Computed values

[RPBE] Ag-segregated Cu(001)/TiN(001) coincidence interface, one solute atom per 0.83 nm², matched at 13:9 surface cells, rotated by 33.7°, TiN strained by 1.5% and 1.5% (remark: the same calculation in r2SCAN missed its lab check; an idealized interface, with no sites tried inside the TiN): Δ(2γ_int) per solute atom in the Rice-Wang model, solute on the Cu fracture surface (negative = embrittling) = -0.35 eV
[ωB97M-V//ωB97X-D3(BJ)] gaseous SiF(OEt), name: ethoxofluorosilicon (remark: the ion is at best metastable): weight of Si-centered 3p orbitals in the relaxed anion's excess-electron orbital = 84 %, weight of F-centered 2p orbitals in the relaxed anion's excess-electron orbital = 4 %, fraction of the excess-electron orbital not spanned by the occupied free-atom shells at the anion equilibrium geometry = 7 %, excess-electron orbital RMS radius (optimised anion) = 2.4 angstrom
[RPBE//rev-vdW-DF2] CHCCH adsorbed on Mo(110) (remark: the same calculation in rev-vdW-DF2 missed its lab check): energy of formation from CH4(g) and H2(g) = 3.09 eV
[rev-vdW-DF2] cyclo-CH(SiI3)CHCHCHCH/NiSi(111) (Ni/Si termination) (remark: this method missed its lab check on binding energies): adsorption Gibbs free energy ΔG_ads(T, p) at T = 200 °C and p = 10 Pa, harmonic approximation = -0.50 eV, adsorption Gibbs free energy ΔG_ads(T, p) at T = 300 °C and p = 10 Pa, harmonic approximation = -0.16 eV, adsorption Gibbs free energy ΔG_ads(T, p) at T = 400 °C and p = 10 Pa, harmonic approximation = 0.17 eV
[DFT-HSE06] amorphous SiO2 with an amorphous Hf0.5Zr0.5O2 overlayer, O atom (bonded to 2 Si at 1.63 Å with an angle of 130°; 0.1 Å into the amorphous Hf0.5Zr0.5O2 from the interface) in a stack (remark: one small model of the interface): ground-state intrinsic atomic orbital charge q_IAO of O = -0.94 e
[ωB97X-D3(BJ)] gaseous SiS⁺, doublet, cation of: silicon monosulfide: zero-point energy E_ZP = 0.039 eV, harm. freq. = 628 1/cm
[ωB97M-V without VV10//ωB97X-D3(BJ)] gaseous GeCl(OH), name: chloro(hydroxo)germanium: μ = 0.98 D
[ωB97X-D3(BJ)] gaseous Ir(acac)(CO), acac: acetylacetonate: dipole moment μ = 4.44 D
[RPBE] Si impurity at the (11-23) symmetric tilt boundary with [1-100] tilt axis in hexagonal close-packed Ru, one solute atom per 0.83 nm² (remark: only its sign in r2SCAN was checked against measurements): Rice-Wang change in work of separation per solute atom, solute at its most stable site on either fracture surface (negative if embrittling) = -0.72 eV
[HSE06 on r2SCAN+rVV10 geometries] monoclinic HfO2, space group P21/c, doped with indium (18.8% of cation sites) and containing 4.69% compensating oxygen vacancies, stress-free, one quasi-random Hf26In6O61 cell (remark: not checked against measurements): energy relative to the polar orthorhombic Pca2_1 phase = -64.4 meV per formula unit
[r2SCAN+rVV10//rev-vdW-DF2] the reaction C2H4* → 2 CH2* on Al-terminated Al3Ti(110) (remark: the same calculation in rev-vdW-DF2 missed its lab check): E_TS − E_IS, with the adsorbed reactant as initial state = 1.25 eV, transition-state energy relative to the gas-phase reactant = 0.73 eV
[B2GP-PLYP-D3(BJ)//ωB97X-D3(BJ)] Br⁻ formation from gas-phase LuBr by electron attachment with loss of atomic Lu (remark: not checked against measurements; includes a large, rough spin-orbit shift; an atom's spin-orbit lowering may be too small): thermochemical threshold E_th(0 K) = 1.83 eV
[HSE06 on r2SCAN geometries] amorphous Ga-Zn oxide (Ga:Zn = 1:2), Zn atom (bonded to 4 O; 3.83 Å from the defect) at an O vacancy holding one H (charge +1; as H on metal; the missing O was bonded to 4 Zn; nearest metals Zn at 1.8 Å, Zn at 2.0 Å, Zn at 2.5 Å, Zn at 3.0 Å and Ga at 3.0 Å) (remark: such values missed their lab check; a learned potential made the glass): C_Q (e²qQ/h) of ⁶⁷Zn = -6.4 MHz
[HSE06 on r2SCAN geometries] amorphous phase of In-Ga-Zn-O with 1:3:2 cation stoichiometry, Ga atom (bonded to 4 O and 1 H; to 4 O without the defect; 1.80 Å from the defect) at interstitial H (charge -1; as H on metal; nearest metals Zn at 1.6 Å, Ga at 1.8 Å, Zn at 2.8 Å, Zn at 2.9 Å and Ga at 2.9 Å) (remark: such values missed their lab check; a learned potential made the glass; usually not the lowest form at this charge): ⁷¹Ga quadrupole coupling constant (C_Q) = -13.9 MHz
[PBE0-D3(BJ)//ωB97X-D3(BJ)] process HfHCl2(g) + e⁻ → HfCl2(g) + H⁺(g) + 2e⁻ (remark: not checked against measurements): thermochemical threshold E_th(0 K) = 16.65 eV
[DFT-r2SCAN] α-Al2O3 [R-3c], Ge on Al's site next to interstitial H, in its lowest form at each charge (remark: not checked against measurements): P_min (q = -2, E_F at VBM), lowest principal value of the elastic dipole tensor P_ij (P > 0 for expansion) = 14.6 eV, intermediate principal value of the elastic dipole tensor (positive = expansive) for charge state -2, Fermi level at the VBM = 38.0 eV, elastic dipole tensor, max. principal value (q = -2, E_F at VBM, > 0 for expansion) = 38.0 eV
[RPBE//rev-vdW-DF2] CH3CH2CH3* → CH3CH2CH2* + H* on the Si-terminated NiSi2(111) surface (remark: the reactant is unbound in this method, so this means little): E_TS − E_IS, with the adsorbed reactant as initial state = 1.75 eV
[CCSD(T)//ωB97X-D3(BJ)] gas-phase dissociative electron attachment e⁻ + GaH3(PMe3) → GaH2(PMe3) + H⁻ (remark: not checked against measurements): thermochemical threshold E_th(0 K) = 2.73 eV
[DFT-r2SCAN] complex of one oxygen vacancy and one added chlorine atom near the boundary between an amorphous Al2O3 film and bixbyite-phase In2O3(001), 2.4 Å into the bixbyite In2O3 from interface 1 (remark: one site in one model; not checked against measurements): defect passivation energy for atom exchange with Cl2 molecules at a mid-gap Fermi level in bixbyite-type In2O3 (negative when exothermic) = -0.58 eV, passivation reaction energy (negative if exothermic) from HCl, releasing 1/2 H2 (Fermi level at mid-gap of bixbyite In2O3) = 0.39 eV
[PBEsol ΔSCF on r2SCAN+rVV10 geometries] amorphous SiO2 with 4.1 OH per nm², N atom (in a molecule with no bond to the surface; bonded to H, N and C) of intact adsorbed benzotriazole, coverage 0.69 per nm² (remark: its lab check passed, but had no case like this; one small patch, and a learned potential made the glass; the surface is metastable, as it has a lower form): E_B(N 1s) (adsorbate-free surface E_vac = 0, calibrated to one experimental line) = 406.99 eV
[DFT-r2SCAN] titanium nitride (TiN) [Fm-3m], unsupported (100) film with a thickness of 2.96 nm, made, 14 atomic layers, 300 K, current along [011], by projection on atomic spheres: surface-state fraction G_SS/G of the ballistic conductance (states over 75% localised within 5 Å of the surface) = 1 %
[DFT-HSE06] rutile germanium dioxide [P4_2/mnm], Hf_Ge center: d_NN(Hf–O) at q = 0 = 2.03 angstrom, displacement of Hf from the lattice site in charge state 0 = 0.00 angstrom
[DFT-HSE06] monoclinic hafnium oxide, F_O–N_O center, charge -1, spin 1/2, on the O site with 4 Hf at a mean 2.20 Å and the O site with 3 Hf at a mean 2.08 Å, about C1 symmetry, nucleus: Hf with 7 O at 2.05 to 2.23 Å, 3.38 Å from the atom with the most spin: site spin magnetisation (Voronoi-cell integration) = 0.029 electrons, l = 0 projected spin population in the atom's PAW sphere = 0.001 electrons, d-projected spin magnetization within the atom's PAW sphere = 0.028 electrons
[CCSD(T) with measured sublimation enthalpies] reaction TaF5(g) + 5 [Al(CH3)2Cl]2(g) → Ta(s) + 5 Al(CH3)2F(g) + 5 Al(CH3)Cl2(g) + 5 CH3(g): reaction enthalpy at 298 K = 13.70 eV